DFT results

In₃Al₂NP₄(010) surface in Cm, 7.8 Å thin film / DFT-HSE06 / electron affinity: 3.72 eV